{"compound": "monoclinic HfO2", "space_group": "P21/c", "system": "Mo on Hf's site, net spin 2 μB at charge 0 and 3 μB at charge -1", "method": "DD-r2SCAN", "remark": "the host also self-traps holes; such values missed their lab check", "E_em for hole capture at q = -1 (vertical, if radiative) [eV]": 2.92, "vertical photoionization energy for hole emission from charge state 0 [eV]": 5.75}